First-principles data

Formula; Space group; System; Method; Result
NbIrCuAl; F-43m; (110) surface, 6.5 Å film; N12-SX; theoretical band gap 0.00 eV
AgSbSe; Pnma; (010) face, 8.6 Å film; r2SCAN; "mean distance to the nearest neighbour 2.577 Å; distance between the film's outermost nuclei 6.668 Å; shortest distance between two atoms 2.546 Å"